{"compound": "YPd3Se4", "space_group": "Pm-3n", "system": "neutral Pd-on-Se antisite, 32-atom cell, from the pure elements", "method": "DFT-PBEsol", "defect formation enthalpy ΔHf [eV]": 2.16}
{"compound": "CaPdZn₁₁", "space_group": "P1̄", "system": "neutral vacancy on the Zn sublattice (VZn) (site 4 of 7), 26-site supercell, all Δμ = 0 relative to the elemental phases", "method": "PET-OMAD-S (machine-learned potential)", "defect formation enthalpy ΔHf [eV]": 0.87}
{"compound": "MoRu₄Al₃", "space_group": "P4/mmm", "system": "neutral vacancy on the Al sublattice (VAl) (site 2 of 3), 32-site supercell, all Δμ = 0 relative to the elemental phases", "method": "DFT-r2SCAN", "defect formation enthalpy ΔHf [eV]": 4.61}
{"compound": "V₇Ge", "space_group": "I4/mmm", "system": "neutral vacancy on the vanadium sublattice (v_V) (site 1 of 3), germanium-rich, 32 atoms/cell", "method": "DFT-PBEsol", "defect formation enthalpy ΔHf [eV]": 1.65}